compound & symmetry & functional & remark & result \\
\hline
VBrCl & P3m1, No. 156 & LDA & not the ground state & magnetic moment 1.00 μB per atom \\
YPd$_3$Al$_2$ & P6/mmm, No. 191 & PBEsol & - & C$_{33}$ 259.0 GPa; C$_{44}$ 61.91 GPa; orientationally averaged unscreened plasma frequency 5.482 eV; bare in-plane plasma frequency ω$_p$,ab 3.821 eV; Drude plasma frequency for light polarized along c 7.807 eV; direction-averaged ρλ 11.53 10⁻¹⁶ Ω m² \\